Calculated properties

transition-state theory with Eckart tunneling on ωB97M-V//ωB97X-D3(BJ) (ωB97X-V for some structures) predicts that the gas-phase addition WOCl4 + CH3OH → W(CH3O)(OH)Cl4 (remark: not checked against measurements; may be far slower at low pressure) has a log10(k_∞/cm³ molecule⁻¹ s⁻¹) at 100 °C of -23.7, a log10(k_∞/cm³ molecule⁻¹ s⁻¹) at 200 °C of -21.8, a log10(k_∞/cm³ molecule⁻¹ s⁻¹) at 300 °C of -20.5 and a log10(k_∞/cm³ molecule⁻¹ s⁻¹) at 400 °C of -19.6. transition-state theory with Eckart tunneling on ωB97M-V//ωB97X-D3(BJ) gives the gas-phase abstraction Si(CH3)3(N(CH3)2) + H → Si(CH3)3(N(CH2)(CH3)) + H2 a log10(k_∞/cm³ molecule⁻¹ s⁻¹) at 100 °C of -12.4, a log10(k_∞/cm³ molecule⁻¹ s⁻¹) at 200 °C of -12.0, a log10(k_∞/cm³ molecule⁻¹ s⁻¹) at 300 °C of -11.8 and a log10(k_∞/cm³ molecule⁻¹ s⁻¹) at 400 °C of -11.5. transition-state theory with Eckart tunneling on r2SCAN-D4//ωB97X-D3(BJ) gives the gas-phase formation of Ga(CH3)2(OOH) and CH4 from Ga(CH3)3 and H2O2 by protonolysis (remark: the same calculation in ωB97M-V missed its lab check on rates) a log10(k_∞/cm³ molecule⁻¹ s⁻¹) at 100 °C of -15.7, a log10(k_∞/cm³ molecule⁻¹ s⁻¹) at 200 °C of -15.3, a log10(k_∞/cm³ molecule⁻¹ s⁻¹) at 300 °C of -15.0 and a log10(k_∞/cm³ molecule⁻¹ s⁻¹) at 400 °C of -14.7. transition-state theory with Eckart tunneling on CCSD(T)//ωB97X-D3(BJ) gives gas-phase silyl group transfer between ZrF4 and SiH4 producing Zr(SiH3)F3 and HF (remark: not checked against measurements; its basis overbinds saddles with such heavy atoms, so the barrier is probably too low) a log10(k_∞/cm³ molecule⁻¹ s⁻¹) at 100 °C of -41.2, a log10(k_∞/cm³ molecule⁻¹ s⁻¹) at 200 °C of -35.0, a log10(k_∞/cm³ molecule⁻¹ s⁻¹) at 300 °C of -30.9 and a log10(k_∞/cm³ molecule⁻¹ s⁻¹) at 400 °C of -28.0. transition-state theory with Eckart tunneling on CCSD(T)//ωB97X-D3(BJ) gives gas-phase silyl group transfer between SiCl4 and SiHCl3 producing Si2Cl6 and HCl (remark: not checked against measurements) a log10(k_∞/cm³ molecule⁻¹ s⁻¹) at 100 °C of -57.0, a log10(k_∞/cm³ molecule⁻¹ s⁻¹) at 200 °C of -48.1, a log10(k_∞/cm³ molecule⁻¹ s⁻¹) at 300 °C of -42.2 and a log10(k_∞/cm³ molecule⁻¹ s⁻¹) at 400 °C of -38.0. transition-state theory with Eckart tunneling on PBE0-D3(BJ)//ωB97X-D3(BJ) predicts that gas-phase silyl group transfer between RhCl(CO)2 and Si2Cl6 producing Rh(SiCl3)(CO)2 and SiCl4 (remark: not checked against measurements; overstated, as the saddle lies below the reactants) has a log10(k_∞/cm³ molecule⁻¹ s⁻¹) at 100 °C of -14.9, a log10(k_∞/cm³ molecule⁻¹ s⁻¹) at 200 °C of -15.1, a log10(k_∞/cm³ molecule⁻¹ s⁻¹) at 300 °C of -15.2 and a log10(k_∞/cm³ molecule⁻¹ s⁻¹) at 400 °C of -15.3. transition-state theory with Eckart tunneling on r2SCAN-D4//ωB97X-D3(BJ) gives gas-phase silyl group transfer between TaCl5 and SiHCl3 producing Ta(SiCl3)Cl4 and HCl (remark: not checked against measurements) a log10(k_∞/cm³ molecule⁻¹ s⁻¹) at 100 °C of -35.2, a log10(k_∞/cm³ molecule⁻¹ s⁻¹) at 200 °C of -30.9, a log10(k_∞/cm³ molecule⁻¹ s⁻¹) at 300 °C of -28.1 and a log10(k_∞/cm³ molecule⁻¹ s⁻¹) at 400 °C of -26.1. transition-state theory with Eckart tunneling on ωB97M-V//ωB97X-D3(BJ) gives the addition MoO2Cl2(g) + BH3(g) → MoH(O)(BH2O)Cl2(g) (remark: not checked against measurements; in ωB97M-V at 300 °C it's limited by collisions, so only an upper bound; overstated, as the saddle lies below the reactants; may be far slower at low pressure) a log10(k_∞/cm³ molecule⁻¹ s⁻¹) at 100 °C of -9.2, a log10(k_∞/cm³ molecule⁻¹ s⁻¹) at 200 °C of -9.2, a log10(k_∞/cm³ molecule⁻¹ s⁻¹) at 300 °C of -9.2 and a log10(k_∞/cm³ molecule⁻¹ s⁻¹) at 400 °C of -9.4. transition-state theory with Eckart tunneling on r2SCAN-D4//ωB97X-D3(BJ) predicts that gas-phase silyl group transfer between GeCl4 and SiHCl3 producing GeCl3SiCl3 and HCl (remark: not checked against measurements) has a log10(k_∞/cm³ molecule⁻¹ s⁻¹) at 100 °C of -47.5, a log10(k_∞/cm³ molecule⁻¹ s⁻¹) at 200 °C of -40.6, a log10(k_∞/cm³ molecule⁻¹ s⁻¹) at 300 °C of -36.0 and a log10(k_∞/cm³ molecule⁻¹ s⁻¹) at 400 °C of -32.7. transition-state theory with Eckart tunneling on r2SCAN-D4//ωB97X-D3(BJ) predicts that the gas-phase oxidative addition Rh(C2H4)(acac) + NH3 → RhH(C2H4)(acac)(NH2) (acac: acetylacetonate) (remark: the same calculation in ωB97M-V missed its lab check on rates; may be far slower at low pressure; the pair may be trapped as a complex) has a log10(k_∞/cm³ molecule⁻¹ s⁻¹) at 100 °C of -10.7, a log10(k_∞/cm³ molecule⁻¹ s⁻¹) at 200 °C of -11.3, a log10(k_∞/cm³ molecule⁻¹ s⁻¹) at 300 °C of -11.6 and a log10(k_∞/cm³ molecule⁻¹ s⁻¹) at 400 °C of -11.9. transition-state theory with Eckart tunneling on r2SCAN-D4//ωB97X-D3(BJ) gives the gas-phase oxidative addition Rh(MeCp) + NH3 → RhH(MeCp)(NH2) (remark: the same calculation in ωB97M-V missed its lab check on rates; needs a change of spin, so may be far slower; may be far slower at low pressure) a decadic logarithm of the infinite-pressure rate coefficient in cm³ s⁻¹ molecule⁻¹ for the triplet route at 100 °C of -9.4, a decadic logarithm of the infinite-pressure rate coefficient in cm³ s⁻¹ molecule⁻¹ for the triplet route at 200 °C of -9.9, a decadic logarithm of the infinite-pressure rate coefficient in cm³ s⁻¹ molecule⁻¹ for the triplet route at 300 °C of -10.4 and a decadic logarithm of the infinite-pressure rate coefficient in cm³ s⁻¹ molecule⁻¹ for the triplet route at 400 °C of -10.7. transition-state theory with Eckart tunneling on ωB97M-V//ωB97X-D3(BJ) gives the gas-phase protolysis Ir(acac)(cod) + N2H4 → Ir(NH2NH)(cod) + Hacac (Hacac: acetylacetone (enol), acac: acetylacetonate, cod: 1,5-cyclooctadiene) (remark: this method missed its lab check on rates) a log10(k_∞/cm³ molecule⁻¹ s⁻¹) at 100 °C of -26.1, a log10(k_∞/cm³ molecule⁻¹ s⁻¹) at 200 °C of -23.7, a log10(k_∞/cm³ molecule⁻¹ s⁻¹) at 300 °C of -22.1 and a log10(k_∞/cm³ molecule⁻¹ s⁻¹) at 400 °C of -20.9.